compound  space group  method  calculated direct bandgap Eg,dir (G0W0 with SOC) [eV]  calculated ΔEg (direct minus fundamental, SOC-corrected G0W0) [eV]
BaRh2Si9  C2/c  G0W0 from r2SCAN (with r2SCAN's spin-orbit coupling added)  0.53  0.17
CaZn3O4  Cm  G0W0 from r2SCAN (with r2SCAN's spin-orbit coupling added)  3.40  0.00
InAlSb2  P-4m2  G0W0 from r2SCAN (with r2SCAN's spin-orbit coupling added)  1.08  0.00
MgIn2Te4  I-4  G0W0 from r2SCAN (with r2SCAN's spin-orbit coupling added)  2.09  0.00
CdInAsS  R3m  G0W0 from r2SCAN (with r2SCAN's spin-orbit coupling added)  0.84  0.00
BaSb2O(BO3)2  P6_3/m  G0W0 from r2SCAN (with r2SCAN's spin-orbit coupling added)  4.59  0.02
Y6TeO12  R-3  G0W0 from r2SCAN (with r2SCAN's spin-orbit coupling added)  5.64  0.14
BiAlTeCl4  I-4  G0W0 from r2SCAN (with r2SCAN's spin-orbit coupling added)  2.33  0.02
ZrSnO3  R-3  G0W0 from r2SCAN (with r2SCAN's spin-orbit coupling added)  4.87  0.99
tetragonal BiOBr  -  G0W0 from r2SCAN (with r2SCAN's spin-orbit coupling added)  3.47  0.29
Rb2Zn3SiP4  C222  G0W0 from r2SCAN (with r2SCAN's spin-orbit coupling added)  1.68  0.00
zinc-blende MgS  -  G0W0 from r2SCAN  5.59  0.00